According to r2SCAN, Cu on In's site in InAl3As4 (P-43m) (an ordered alloy) has a distance from the Cu atom to its nearest neighbour, As (charge -1) of 2.41 Å, a displacement of the Cu atom from the lattice site (charge -1) of 0.01 Å, a distance from the Cu atom to its nearest neighbour, As (charge -2) of 2.39 Å and a displacement of the Cu atom from the lattice site (charge -2) of 0.00 Å.

At the RPBE//rev-vdW-DF2 level, CHCC(ads) → CCC(ads) + H(ads) on Al/Cu-terminated η2-CuAl(001) in the b < c < a axis setting shows an activation barrier from the adsorbed reactant of 2.35 eV.